Simulation summary

[DFT-r2SCAN] Rh₃Mg₂Pa in Cmmm: magnetization M = 0.00 μB per atom
[DFT-r2SCAN] Ru₃Mg₂O₈ in C2/m: magnetization M = 0.00 μB per atom
[DFT-r2SCAN] AuNaGe in Imm2: magnetization M = 0.00 μB per atom
[DFT-r2SCAN] fcc Ti (remark: the magnetic order is undecided): magnetization M = 0.00 μB per atom
[DFT-r2SCAN] Zr5Cd3 in P4/mmm (remark: the magnetic order is undecided): magnetization M = 0.07 μB per atom
[DFT-r2SCAN] MoBi₂O₆ in Pca2₁: magnetization M = 0.00 μB per atom
[DFT-HSE06] BaTlIO₆ in P312: magnetization M = 0.00 μB per atom
[DFT-r2SCAN] CuSeO₄ in Pnma: magnetization M = 0.00 μB per atom
[DFT-PBEsol] ScY₂Te₄ in C2/m: magnetization M = 0.00 μB per atom
[DFT-r2SCAN] spinel CdFe2O4 in Fd-3m: magnetization M = 0.00 μB per atom
[r²SCAN+rVV10] Al₂MgTe₄ in I4̄: magnetization M = 0.00 μB per atom
[r²SCAN+rVV10] full-Heusler BiAuSr₂: magnetization M = 0.00 μB per atom
[r²SCAN+rVV10] Pt₂AgSe₃ in P3̄m1: magnetization M = 0.00 μB per atom
[DFT-r2SCAN] YLaO₃ in R3c: magnetization M = 0.00 μB per atom
[DFT-r2SCAN] GaTlCl₄ in Pnma: magnetization M = 0.00 μB per atom
[DFT-r2SCAN] CoNi₄Li₃O₈ in C2/m (remark: the magnetic order is undecided): magnetization M = 0.12 μB per atom
[r²SCAN+D4] Hg₃I₂ in Fdd2: magnetization M = 0.00 μB per atom
[DFT-r2SCAN] GaAgBa in P2₁3: magnetization M = 0.00 μB per atom
[r²SCAN+rVV10] CsCd4P3 in P4/mmm: magnetization M = 0.00 μB per atom
[DFT-r2SCAN] In₇Y in P4/mmm: magnetization M = 0.00 μB per atom
[DFT-r2SCAN] Al₂Zn₃O₆ in R3m: magnetization M = 0.00 μB per atom
[r²SCAN+rVV10] ZnBaOS in Cmcm: magnetization M = 0.00 μB per atom
[DFT-r2SCAN] Co₃Mo in P6̄m2: magnetization M = 0.00 μB per atom
[DFT-r2SCAN] Ba2LaAg5Se6 in C2/m: magnetization M = 0.00 μB per atom